First-principles data

Crystal	Symmetry	Case	Functional	Remark	Result
CsCl-type SmTl	-	(110)-oriented surface, outermost layer SmTl, subsurface SmTl	r²SCAN	-	half the trace of the surface stress tensor (tensile positive) 1.6 N/m
Al2 As1 Sb1	P4̄m2	neutral arsenic vacancy, arsenic-rich environment	r²SCAN+rVV10	-	defect formation enthalpy ΔH_f 4.35 eV
B2 Ca1 Li4 O6	Pnnm	antisite calcium on the lithium sublattice, at (0.17, 0.45, 0), Wyckoff 4g, synthesis conditions most conducive to this defect	r²SCAN with HSE06 band edges	-	E_form (E_F at midgap) 0.35 eV
C14H10N6S4Zn	P21212	H vacancy, site 4c at 0.22 0.22 0.93	r²SCAN+rVV10 with HSE06 band edges	-	zero-phonon line (ZPL) for electron capture at q = 0 1.49 eV; Franck–Condon shift for electron capture at charge 0 1.19 eV; mean phonon energy E_ph for capture of an electron by the 0 charge state 51 meV; classical nonradiative multiphonon (NMP) barrier for electron capture in charge state 0 0.02 eV
wurtzite BeTe	-	fluorine atom occupying a tellurium lattice site	r²SCAN with HSE06 band edges	-	E_ZPL (hole capture, initial charge 0) 1.79 eV; d_FC (hole capture, initial charge state 0) 0.44 eV; average phonon energy for hole capture in charge state 0 40 meV; lower-bound Huang-Rhys factor for capture of a hole by the defect with charge 0 11.2; classical barrier for nonradiative hole capture in charge state 0 1.01 eV; vertical emission energy for radiative hole capture by the 0 state 1.34 eV
LaP7	P21/c	(001) surface, ending in P over P, P and P, from the bulk band edges	r²SCAN	-	electron affinity χ 4.59 eV
4H-SiC	-	scandium-silicon pair (Sc_Si–Si_C)	r²SCAN	-	lowest energy found relative to the nearest-neighbour configuration for defects 3.15 Å apart in charge state -1 -1.02 eV; lowest energy found relative to the nearest-neighbour configuration for defects 3.61 Å apart in charge state -1 -0.45 eV; lowest energy found relative to the nearest-neighbour configuration for defects 4.4 Å apart in charge state -1 -0.22 eV
Hf1 Mn1 Sb2	P3̄m1	dilute-limit V incorporation	r²SCAN	it replaces Mn; with a chemical potential of -0.35 eV for the replaced atom	enthalpy of solution from the pure element -0.41 eV
Ba3Er2O5Cl2	I4/mmm	(001) surface, ending in Cl over Ba	r²SCAN	4f levels left out	half the trace of the surface stress tensor (tensile positive) 0.4 N/m
L21 ScPt₂In	-	neutral platinum vacancy, platinum-rich environment	r²SCAN	-	defect formation enthalpy ΔH_f 0.99 eV
Cs2 F6 Zr1	P3̄m1	barium atom occupying a cesium lattice site	HSE	further charges may be stable	donor level (+/0) above E_v 8.38 eV; donor level (+/0) below E_c 0.84 eV
BaCaZnP2	Cmc21	Li on Zn's site	DD-RSH-CAM	-	acceptor level (0/−) above E_v 0.03 eV; acceptor level (0/−) below E_c 1.24 eV